When monoclinic AlCuCaSr (Cm) is calculated with HSE06, the calculated energy band gap is 0.00 eV. When CuCd2GaSe4 (I-4) (-3.6% biaxial strain in the (110) plane) is calculated with SevenNet-l3i5 (machine-learned potential) (remark: without LO-TO splitting), the highest-frequency Γ mode without LO–TO splitting is 233 cm^-1. We ran PET-OMat-S (machine-learned potential) on orthorhombic TaNi<sub>6</sub>Sb (Cmmm) and found that its lowest zone-center optical phonon frequency (negative if imaginary) is 87.10 cm^-1. When trigonal Nb<sub>2</sub>TiSi<sub>2</sub>C<sub>5</sub> (P3m1) is calculated with PBEsol, the density of states within about 0.2 eV of the Fermi energy is 0.373 states/eV per atom. When tetragonal AuCuLu<sub>10</sub> (I4/mmm) (uniaxial strain ∥ [001]: +2.4%) is calculated with PBEsol, the atomic volume is 25.3 A^3/atom. We ran optB88-vdW on rhombohedral TaLaAs<sub>2</sub> (R-3m) and found that its heat of formation is -0.87 eV per atom. When monoclinic In<sub>6</sub>CdZn<sub>2</sub>Y<sub>3</sub> (C2/m) is calculated with r2SCAN, the shortest Y–neighbor distance in the first coordination shell is 3.149 angstrom and the longest Y bond length in the first coordination shell is 3.224 angstrom. We ran PET-MAD-S 1.6 (machine-learned potential) on monoclinic KC<sub>2</sub>N<sub>2</sub>Br (C2/m) and found that its lowest zone-center optical phonon frequency (negative if imaginary) is -100.9 cm^-1. We ran evGW@r2SCAN on orthorhombic BiIn<sub>2</sub>SbS<sub>6</sub> (Pmn2<sub>1</sub>) (biaxial ε<sub>∥</sub> = +1.5%, (100) plane) and found that its calculated energy band gap is 2.67 eV. We ran HSE06 on MnRh2Al3 (P4/mmm) (-0.75% biaxial strain in the (001) plane) and found that its calculated energy band gap is 0.00 eV. We ran HSE06 on tetragonal ZnRuZr<sub>2</sub> (P4/mmm) and found that its lowest zone-center optical phonon frequency (negative if imaginary) is 113.1 cm^-1. When rhombohedral MgCN<sub>2</sub> (R-3m) (ε<sub>biax</sub> = +2% in the (0001) plane, all other strains zero) is calculated with MACE-MPA-0 (machine-learned potential), the E<sub>strained</sub> − E<sub>unstrained</sub> is 6.655 meV atom⁻¹ and the average in-plane normal stress (+ tensile, − compressive) is 4.416 GPa. We ran r2SCAN on trigonal Ga<sub>3</sub>InSb<sub>3</sub>As (P3m1) and found that its atomic volume is 28.9 A^3/atom. We ran HSE06 on orthorhombic W<sub>5</sub>HfTa<sub>2</sub> (Pmm2) and found that its heat of formation is 0.18 eV per atom. When MoPt (Pmma) is calculated with r2SCAN (remark: without LO-TO splitting), the highest-frequency Γ mode without LO–TO splitting is 222 cm^-1. We ran MACE-MPA-0 (machine-learned potential) on RbGaGeCl6 (P312) and found that its c<sub>44</sub> is 4.62 GPa, its ω<sub>max</sub>(Γ) of the simulation cell is 273.0 cm^-1, its polycrystalline Poisson's ratio ν (Hill average) is 0.349, its longitudinal sound speed in the polycrystalline material is 2.889 km s⁻¹, its polycrystalline shear wave velocity is 1.392 km s⁻¹ and its Debye temperature Θ<sub>D</sub> from the average sound velocity is 145.8 K. When orthorhombic CdNa<sub>2</sub>KH<sub>5</sub> (Immm) is calculated with r2SCAN, the heat of formation is -0.15 eV per atom. We ran r2SCAN on tetragonal Zr<sub>2</sub>TiSi<sub>2</sub> (P4/mbm) and found that its heat of formation is -0.90 eV per atom. When tetragonal Ag<sub>2</sub>BaSiSe<sub>4</sub> (I-42m) (biaxial ε<sub>∥</sub> = +1%, (001) plane) is calculated with HISS, the calculated direct band gap is 2.256 eV, the E<sub>strained</sub> − E<sub>unstrained</sub> is 1.272 meV atom⁻¹ and the average in-plane normal stress (+ tensile, − compressive) is 0.773 GPa. We ran r2SCAN+D3(BJ) on monoclinic AsSeCl (C2/m) (pressure: 3 GPa) (remark: without LO-TO splitting) and found that its highest-frequency Γ mode without LO–TO splitting is 290 cm^-1. We ran PBEsol on NaLaRuH6 (F-43m) (+2.25% shear strain between [001] and [110]) and found that its lowest zone-center optical phonon frequency (negative if imaginary) is 154.5 cm^-1, its relative permittivity ε<sub>r</sub> (electronic contribution, averaged over directions) is 5.555 and its long-wavelength refractive index n<sub>∞</sub> averaged over polarisation directions is 2.357. When V2GaC (P63/mmc) (+2.4% uniaxial strain along [11-20]) is calculated with PET-OMat-S (machine-learned potential), the lowest zone-center optical phonon frequency (negative if imaginary) is 100.5 cm^-1. We ran PBEsol on rhombohedral Ga<sub>2</sub>Zn<sub>2</sub>O<sub>5</sub> (R3m) and found that its bulk modulus is 175 GPa. When tetragonal ThCs<sub>2</sub>Br<sub>5</sub>I (I4mm) (uniaxial strain ∥ [100]: -1.6%) is calculated with HSE06 (remark: without LO-TO splitting), the highest-frequency Γ mode without LO–TO splitting is 188 cm^-1. When triclinic YInNa<sub>2</sub>IBr<sub>5</sub> (P1) is calculated with r2SCAN (remark: doubtful), the electron effective mass is 1.37 m_0. When cubic In<sub>4</sub>Mo (Im-3m) is calculated with r2SCAN, the calculated energy band gap is 0.00 eV. We ran MACE-MPA-0 (machine-learned potential) on K3NaMoWO8 (P3m1) (+0.5% uniaxial strain along [11-20]) (remark: doubtful: the cells may differ in a second way, such as a distortion that only some of them made, so their differences needn't come from the stated change) and found that its lowest zone-center optical phonon frequency (negative if imaginary) is 25.69 cm^-1. When orthorhombic In<sub>2</sub>AlGaNAs<sub>3</sub> (Pmm2) is calculated with optB88-vdW, the heat of formation is -0.20 eV per atom. We ran r2SCAN on tetragonal Ti<sub>3</sub>Ta (I4/mmm) and found that its basal-plane ρλ is 6.683 10⁻¹⁶ Ω m² and its ρ<sub>0λ</sub> along c is 6.396 10⁻¹⁶ Ω m². When triclinic SnAlAgTe<sub>3</sub>S (P1) is calculated with r2SCAN (remark: doubtful), the hole effective mass (harmonic mean over directions) is 0.352 m_0. We ran r2SCAN on Sc2AgGa3 (Pmm2) (at 12 GPa) and found that its lowest zone-center optical phonon frequency (negative if imaginary) is 88.64 cm^-1. We ran r2SCAN on low-pressure Mg<sub>3</sub>BN<sub>3</sub> (biaxial ε<sub>∥</sub> = -1.5%, (0001) plane) (remark: without LO-TO splitting) and found that its highest-frequency Γ mode without LO–TO splitting is 1862 cm^-1.